DFT results

With optB88-vdW//rev-vdW-DF2, we obtain for the surface reaction SiH$_{4}$* → SiH$_{3}$* + H* over Mo(321) in the presence of 1.8 adsorbed acac groups per nm² (1.67 nm² cell, acac: acetylacetonate) (remark: the same calculation in rev-vdW-DF2 missed its lab check on clean surfaces' barriers; the layer has a lower arrangement that the search missed) a transition-state energy relative to the separately adsorbed products of 1.68 eV and a transition-state energy referenced to the vapour-phase reactant of -1.46 eV.
Calculations on N$_{2}$O* → NO* + N* on Ir(111) precovered with 2.9 PF$_{3}$/nm² (1.03 nm² cell) with RPBE//rev-vdW-DF2 (remark: the barrier may be too high, as the path starts above the reactants' lowest state; the saddle has no imaginary mode on a rigid slab; an earlier saddle may be higher) yield a transition-state energy relative to the separately adsorbed products of 1.62 eV, a transition-state energy referenced to the vapour-phase reactant of 0.80 eV and a ΔΔE_TS (covered − clean, each vs. gas phase) of 0.22 eV.
With optB88-vdW//rev-vdW-DF2, we obtain for the reaction cyclo[CCCHCHCHCH]* → cyclo[CCCCHCHCH]* + H* on Si-terminated tetragonal WSi2(112) precovered with 14.5 Si per nm² (1.24 nm² cell) (remark: the same calculation in rev-vdW-DF2 missed its lab check on clean surfaces' barriers; the surface itself rearranges; the layer rearranges into a lower form than its reference; the barrier may be far too high, as the path may not begin at the reactant's lowest pose; the search may have missed a lower arrangement of the layer) a transition-state energy relative to the separately adsorbed products of 2.11 eV.
With optB88-vdW//rev-vdW-DF2, we obtain for the reaction SiH2I2* → SiHI2* + H* on Si-terminated TaSi2(10-12) precovered with 6.5 I per nm² (1.53 nm² cell) (remark: the same calculation in rev-vdW-DF2 missed its lab check on clean surfaces' barriers; the surface itself rearranges; the layer rearranges into a higher form than its reference, and a lower one may exist; the barrier may be far too high, as the path may not begin at the reactant's lowest pose; the search may have missed a lower arrangement of the layer; a lower path, on which other bonds change too, may exist) a transition-state energy relative to the separately adsorbed products of 1.41 eV.
With rev-vdW-DF2, we obtain for the dissociation of adsorbed MoO$_{2}$Br$_{2}$ into adsorbed MoO$_{2}$Br and Br on O-covered, Si-terminated tetragonal MoSi$_{2}$(112) (12.1 O nm⁻²) (1.24 nm² cell) (remark: this method missed its lab check on clean surfaces' barriers; the surface itself rearranges; the layer rearranges into a higher form than its reference, and a lower one may exist; the layer has a lower arrangement that the search missed; may include a further rebuilding of the surface) a transition-state energy relative to the separately adsorbed products of 2.15 eV.
Calculations on the surface reaction HCHO* → HCO* + H* over Ru(0001) in the presence of 2.5 adsorbed acac groups per nm² (1.59 nm² cell, acac: acetylacetonate) with optB88-vdW//rev-vdW-DF2 (remark: the same calculation in rev-vdW-DF2 missed its lab check on clean surfaces' barriers; an adsorbed state may be short-lived) yield a transition-state energy relative to the separately adsorbed products of 1.04 eV.
Calculations on SiH$_{3}$Cl* → SiH$_{2}$Cl* + H* on Si-terminated RhSi(011) (MnP type, b < a < c) with 8.8 Cl nm⁻² preadsorbed (1.58 nm² cell) with r²SCAN+rVV10//rev-vdW-DF2 (remark: the same calculation in rev-vdW-DF2 missed its lab check on clean surfaces' barriers; the layer rearranges into a higher form than its reference, and a lower one may exist; an adsorbed state may be short-lived) yield a transition-state energy relative to the separately adsorbed products of 1.54 eV.